Formula	Space group	System	Method	Remark	Loss of lattice thermal conductivity (LTC) at 300 K [%]	Defect-induced thermal resistivity at 300 K [m K/kW]
zinc-blende GaSb	F-43m	W on Ga's site, charge +1, 2 unpaired electrons, no free-carrier scattering, 1e20 defects/cm³	r2SCAN + T-matrix and Boltzmann transport	this method missed its lab check on dopants that give free carriers; the defect's scattering is probably a little low; leaves out scattering by the defect's spin or reorientation	47	24
4H-SiC	P63mc	Ti on C's site, 4H polytype, hexagonal (h) C site, charge +1, 1 unpaired electron, Ti relaxed off the site, like an interstitial beside a vacancy, no free-carrier scattering, 1e20 defects/cm³, averaged over directions	r2SCAN + T-matrix and Boltzmann transport	this method missed its lab check on dopants that give free carriers; the defect's scattering is probably a little low; leaves out scattering by the defect's spin or reorientation	63	3.9
zinc blende ZnTe	-	As-for-Te substitution, charge -1, no free-carrier scattering, 1e20 defects/cm³	HSE06 (partly with r2SCAN force constants) + T-matrix and Boltzmann transport	the same calculation in r2SCAN missed its lab check on dopants that give free carriers; the defect's scattering is probably a little low	10	6.4
corundum-type gallium oxide	-	Fe-for-Ga substitution, charge +2, 3 unpaired electrons, no free-carrier scattering, 1e20 defects/cm³, averaged over directions	HSE06 (partly with r2SCAN force constants) + T-matrix and Boltzmann transport	the same calculation in r2SCAN missed its lab check on dopants that give free carriers; the defect's scattering is probably a little low; leaves out scattering by the defect's spin or reorientation	9.4	7.0